Simulation summary

formula; space group; case; method; remark; hole mass (harmonic mean over directions) [m_e]
MgBi2O6; P-31m; -; GGA-PBEsol; doubtful; 3.525
ScAl6BP8; P3m1; -; r²SCAN; -; 0.446
RuGa2; Fddd; +1% biaxial strain in the (001) plane; GGA-PBEsol; doubtful: the gap is so narrow that the bands may be inverted; 0.195
CsCdIrCl6; P312; lattice fixed to that of CsMgIrCl6; GGA-PBEsol; doubtful; 2.813
Sn8TeO7; Cm; -; rev-vdW-DF2; -; 0.867
NaBaLaBr6; P3; +1% biaxial strain in the (0001) plane; TASK; doubtful; 2.079
C2Sb2O6S2; C2/c; external pressure of 6 GPa; r2SCAN+D4+SOC; -; 0.905
LiZrPtGa; F-43m; -; TASK; doubtful; 0.651